CaMgSi2O6 with an amorphous structure, reaction Si-O + H2O → Si-OH + H-O of one molecule with one Si-O bond, one typical bond, r(Si–O) = 1.68 Å, CN(attacked Si) = 4 O, CN(leaving O) = 2 Si + 1 Ca, θ at O = 89°, 124° relative to the bond by PBE0-D3(BJ) on r2SCAN+rVV10 geometries (remark: not checked against measurements; a learned potential made the glass; other bonds change too; the search is unsure in glasses with a metal; includes a lasting rearrangement of the glass) -> energy of the molecule beside the bond before it reacts (relative to the free gas and the empty glass) 0.54 eV
the aqueous equilibrium [Pb(H2O)6]²⁺ + C6H5N3 ⇌ [Pb(C6H5N3)(H2O)4]²⁺ + 2 H2O, ligand, in any protonation state: benzotriazole by ωB97M-V/SMD//B3LYP-D4 with 12 explicit outer waters (remark: this method missed its lab check; the method's mean absolute error on like measurements is 1.8 log units) -> log10 of the binding constant at 25 °C 0.9, standard Gibbs energy of reaction at 25 °C -5.2 kJ/mol
rutile SnO2, Fe_{Sn} center, charge -1, spin 5/2, about D2h symmetry, nucleus: Sn with 6 O at 2.06 to 2.07 Å, 5.86 Å from the atom with the most spin, mean of 4 alike by HSE06 (remark: the isotropic part lacks core polarization) -> isotropic ¹¹⁹Sn hyperfine coupling a 0.70 MHz, axial ¹¹⁹Sn hyperfine coupling b (A∥ = a + 2b) -0.14 MHz
gas-phase DEA reaction NbO(NH2)2 + e⁻ → Nb(NH2)2⁻ + O by B2GP-PLYP-D3(BJ)//ωB97X-D3(BJ) (remark: not checked against measurements; spin-contaminated) -> thermochemical threshold energy at 0 K 7.68 eV
otherwise H-covered diamond(001)-2×1, reaction CH3* → CH2* + H* (decomposition of an adsorbed fragment; the group's H moves to a surface C atom that is bonded to its site) at the two atoms of one dimer (C-CH3 and bare C), slab model with a 1.01 nm² lateral cell by r2SCAN+rVV10 -> H-C distance at the transition state (a bond that the reaction forms) 1.44 Å, C-H distance at the transition state (a bond that the reaction breaks) 1.41 Å, lower bound on the transition state's imaginary frequency 2089 cm-1
antiparallel bilayer of WS2 with its upper layer shifted 7/12 of the cell's long diagonal from AbA AcA stacking, sites lettered from the bottom, anions in capitals, AbA BaB is at 1/3 by r2SCAN+rVV10 (remark: not checked against measurements) -> energy relative to AbA BaB stacking 21.05 meV per unit cell, interlayer spacing between the facing atomic planes 3.253 Å
one Mo atom on free-standing monolayer 1T-SnS2 with two S vacancies, one in each face and as close as they can be by r2SCAN+rVV10 (remark: not checked against measurements) -> barrier to pass through the sheet from where it lands 1.75 eV
decomposition SiCl2CH3* → SiClCH3* + Cl* over Si-terminated PtSi(011), indexed with b < a < c by optB88-vdW//rev-vdW-DF2 (remark: the same calculation in rev-vdW-DF2 missed its lab check) -> activation barrier from the adsorbed reactant 0.46 eV
reaction cod* + O* → cyclo[CH2CH2CHCHCH2CHCHCH]* + OH* on Rh(111), cod: 1,5-cyclooctadiene by rev-vdW-DF2 -> C-H distance in the transition state (breaking bond) 1.42 Å, H-O distance in the transition state (forming bond) 1.44 Å, magnitude of the transition state's imaginary frequency (rigid slab) 1391 cm-1, net Bader charge on the adsorbate in the transition state -0.71 e, zero-point correction to the forward barrier -0.16 eV
amorphous hydrogenated silicon carbonitride (a-SiCN:H) containing 21 at.% hydrogen (Si46N32C26H28 model), reaction Si-C + NH3 → Si-NH2 + H-C of one molecule with one Si-C bond, activated complex formed at one 1.88 Å bond taken as typical, where the attacked silicon bonds to 2 N and 2 C and the departing carbon to 1 H and 3 Si, making angles of 109°, 114° and 116° with the bond by r2SCAN+rVV10 (remark: the glass is a bond-switching model) -> Bader charge of the attacked Si 3.00 e, Bader charge of the leaving C -1.77 e, Bader charge of the molecule's N -1.52 e, Bader charge of the transferred H 0.38 e
pseudomorphic Al on Fe(100) by r2SCAN+rVV10 (remark: this method missed its lab check on wetting) -> energy per atom to add monolayer 1 from the unstrained bulk metal (negative if it wets) -0.93 eV, energy per atom to add monolayer 2 from the unstrained bulk metal 0.04 eV, energy per atom to add monolayer 3 from the unstrained bulk metal 0.08 eV, change in surface energy from the first monolayer, against the bulk metal -1.83 J/m², binding energy per atom of the first monolayer against free atoms (positive if bound) 4.67 eV, energy per atom to bury the first monolayer under the substrate's top layer 0.75 eV
conversion of one RuO4(g) with 2 N2H4(g) to Ru(s), releasing 2 N2(g) and 4 H2O(g) by r2SCAN+rVV10//rev-vdW-DF2 (remark: this method missed its lab check, putting depositions too far uphill) -> electronic reaction energy -7.31 eV, reaction free energy with each gas at 1 bar (200 °C) -9.68 eV, reaction free energy with each gas at 1 bar (300 °C) -10.13 eV, reaction free energy with each gas at 1 bar (400 °C) -10.57 eV
amidinate ligand loss from adsorbed Al(iPr-amd)I2 to give AlI2* and iPr-amd* on the mixed Al–Co termination of CoAl(110), iPr-amd: N,N'-diisopropylacetamidinate by harmonic transition-state theory on r2SCAN+rVV10//rev-vdW-DF2 (remark: the same calculation in rev-vdW-DF2 missed its lab check on barriers; an adsorbate has partly split; only an estimate, as no saddle converged; the slab's lower magnetic state isn't used; further bonds break past the saddle) -> log10 of the forward rate constant in s⁻¹ (200 °C) -28.7, log10 of the forward rate constant in s⁻¹ (300 °C) -21.8, log10 of the forward rate constant in s⁻¹ (400 °C) -16.9
H-passivated Si(001)-2×1, except at the reaction site, with a single subsurface P atom just below that site, reaction Ge2H6(g) → GeH3* + GeH3* (dissociative adsorption) at the two atoms of one dimer (bare Si and bare Si), slab model with a 2.36 nm² lateral cell by rev-vdW-DF2//r2SCAN+rVV10 (remark: not checked against measurements) -> adsorption energy before reaction (negative if bound) -0.43 eV, reaction energy (from the separated reactants to the product) -1.60 eV
gas-phase reaction WMe5 → WMe4 + Me by ωB97M(2)//PBE0-D3(BJ) -> bond dissociation enthalpy at 298 K 183.8 kJ/mol
monoclinic HfO2, Mo_{Hf} center, spin-3/2 center with charge -1 and roughly C1 symmetry by HSE06 -> net spin on all the Hf atoms 0.06 electrons, net spin on all the Mo atoms 2.44 electrons, net spin on all the O atoms 0.49 electrons
one Mo atom on suspended single-layer 1H-MoSe2 with two adjacent Se2 double vacancies, each an empty column, at the energy maximum along the penetration reaction coordinate by r2SCAN+rVV10 (remark: the spin state depends on the k-mesh) -> Hirshfeld moment of Mo 0.29 μB, net spin moment 0 μB
the aqueous conversion of [Ru(OH)4(H2O)2] (octahedral, triplet) to [Ru(OH)4(H2O)] (trigonal bipyramidal, singlet), balanced by liquid water by PBE0-D3(BJ)/SMD//B3LYP-D4 with no outer waters (remark: not checked against measurements) -> standard Gibbs energy change at 25 °C -0.7 kJ/mol
TiAl3-type TaNi3, Fuchs–Sondheimer p = 0, no grain-boundary scattering, averaged over orientations by r2SCAN + a Boltzmann size-effect model (remark: not checked against measurements; its bulk resistivity comes from a calculation that missed its lab check) -> thin-film resistivity at 295 K (5 nm thick) 22.5 μΩ cm, thin-film resistivity at 295 K (10 nm thick) 16.3 μΩ cm, thin-film resistivity at 295 K (20 nm thick) 12.9 μΩ cm, thin-film resistivity at 295 K (50 nm thick) 10.8 μΩ cm
first intermediate on the reaction profile for Si-O bond breaking in water with HF as the etchant (SiO2 represented by the SiF3-OSi(OH)F2 cluster), 3 further explicit waters, etchant at 1 mol/L, associative path; at this point: adduct by B3LYP-D4/C-PCM -> Si-O distance (bond to the leaving group) 1.657 Å
F-covered bixbyite In2O3(111) with 3.4 F atoms per nm², reaction In* + 3 F* + 2 CO(g) → In vacancy + InF3(CO)2(g) at a top In atom (originally bonded to 3 O and 3 F), periodic surface cell, 1.78 nm² in area by HSE06-D3(BJ)//r2SCAN+rVV10 (remark: not checked against measurements) -> overall reaction energy per atom removed 5.26 eV
CH3F adsorbate on the silicon-terminated (112) face of tetragonal-phase WSi2 by RPBE//rev-vdW-DF2 (remark: the same calculation in rev-vdW-DF2 missed its lab check) -> adsorption energy (negative if bound) 0.06 eV, formation energy (against CH4(g), HF(g) and H2(g)) 1.27 eV
amorphous In-Ga-Zn-O (In:Ga:Zn = 1:3:6), Zn atom (bonded to 4 O; 3.72 Å from the defect) at an O vacancy holding one H (charge -1; as H on metal; the missing O was bonded to 1 Ga and 3 Zn; nearest metals Ga at 1.7 Å, Zn at 2.0 Å, Zn at 2.7 Å, Zn at 3.1 Å and Zn at 3.2 Å) by LAK on r2SCAN geometries (remark: such values missed their lab check; a learned potential made the glass; it may ionize in a larger cell; metals trap two of the electrons, and in HSE06 such forms are almost never as stable as charge +1; the sign means little, as η is near 1) -> quadrupole coupling C_Q of ⁶⁷Zn 32.9 MHz
the reaction Mo((CH3)3CN)2(N(CH3)2)2* + H* → Mo((CH3)3CN)2(N(CH3)2)* + HN(CH3)2* on Mo(110) precovered with 9.1 H per nm², 1.75 nm² cell by harmonic transition-state theory on r2SCAN+rVV10//rev-vdW-DF2 (remark: the same calculation in rev-vdW-DF2 missed its lab check on clean surfaces' barriers; the barrier may be too low, as DFT didn't follow the whole path; DFT didn't follow the whole path; may be too fast, as any rise to the separated fragments isn't counted) -> log10 of the forward rate constant in s⁻¹ (200 °C, per site at unit coverages) -2.7, log10 of the forward rate constant in s⁻¹ (300 °C, per site at unit coverages) 0.2, log10 of the forward rate constant in s⁻¹ (400 °C, per site at unit coverages) 2.2